We ran r2SCAN+rVV10 on P21/c ZrO2(110) on Fm-3m TiN(100) (remark: an idealized interface; this method failed its lab check) and found that its static (relaxed-ion) inverse interfacial capacitance is 0.0 m²/F and its interface contribution to EOT (relaxed ions) is 0.0 Å.
When the interface between Cu(001) and Ta2O5(110) is calculated with r2SCAN+rVV10 with HSE06 band edges, the n-type Schottky barrier is 1.74 eV.
We ran HSE06 hybrid DFT on I-42d ZnSnAs2(110) on I-42d CdGeAs2(110) (remark: not checked against measurements) and found that its valence band offset of ZnSnAs2 with respect to CdGeAs2 is 0.05 eV and its conduction band offset of ZnSnAs2 with respect to CdGeAs2 is 0.25 eV.
We ran HSE06 hybrid DFT on Sb in place of As at the interface of Pd(001) on GaAs(001) (1.56×10¹⁴ per cm²) (remark: an idealized interface; the same calculation in r2SCAN failed its lab check on Si and Ge) and found that its barrier height for electrons (ΦB,n) is 0.81 eV and its hole barrier height is 0.54 eV.
When Ir(111) on Mg-ended KMgF3(001) (cubic perovskite structure) is calculated with r2SCAN+rVV10 (remark: this method failed a lab check: a work of adhesion's change between two substrates), the reversible work per unit area to separate the interface into two free surfaces is 0.56 J m-2, the metal–substrate work of adhesion Wa (not exceeding 2σ_metal) is 0.56 J m-2 and the contact angle θ is 144 °.
When ZrRu2 on GaP(110) is calculated with r2SCAN with HSE06 band edges (remark: this method failed its lab check), the n-type Schottky barrier is 1.00 eV and the p-type Schottky barrier is 1.23 eV.
We ran r2SCAN meta-GGA on substitutional B on Ge or Si sites at the Si0.5Ge0.5/Si(111) interface (1.95 × 10¹⁴ atoms per square centimeter) (remark: the alloy is an ordered stand-in) and found that its energy on the substitutional site in the interior of Si relative to the main interface site is 0.25 eV, its energy for Si-site substitution in the sixth atomic plane of Si with respect to the main interfacial site is 0.24 eV, its E_rel (substitutional, Si atomic layer 3, main interface site = 0) is 0.19 eV, its relative energy when substituting for Si in the first Si atomic layer (main interface site = 0) is 0.14 eV, its energy on the Si site in the first atomic layer of Si0.5Ge0.5 relative to the main interface site is 0.00 eV and its solute energy relative to the main interface site (substituted for Si, second atomic layer on the Si0.5Ge0.5 side) is 0.01 eV.
When amorphous HfSiO4 covered by crystalline Ti3TaN4, interfacial oxygen 2 nm⁻² is calculated with r2SCAN meta-GGA (remark: a learned potential made the glass; this method failed its lab check), the WF_eff is 4.902 eV.
We ran r2SCAN+rVV10 on monolayer WSSe (S side down) on WSi2(110) and found that its unrelaxed work of separation W_sep is 0.899 J m-2, its monolayer–substrate separation is 2.638 Å, its WF of the contact is 4.304 eV and its E_vac(with sheet) − E_vac(without sheet) is -0.546 eV.
We ran r2SCAN+rVV10 on orthorhombic BaZnOS(010) covered by tetragonal Ti5Se4(110) and found that its shortest interatomic distance across the interface is 2.55 Å and its interface dipole is 0.21 eV.
When amorphous Ti0.9La0.1O1.95 on GaN is calculated with r2SCAN with hybrid band edges (remark: a learned potential made the glass; this method failed a lab check: barrier for electrons), the conduction band offset (CBO, Ti0.9La0.1O1.95 minus GaN) is 0.713 eV.
When cubic pyrochlore Ca2Nb2O7(110) covered by CaF2-type NiSi2(110) is calculated with r2SCAN+rVV10 (remark: this method failed a lab check: work of separation), the work per unit area to separate the interface into two free surfaces is 0.79 J m-2.